We ran r²SCAN+rVV10 on TiTaO4 in P2/m, no. 10 (remark: the magnetic order is undecided) and found that its magnetic moment is 0.2 μB/atom.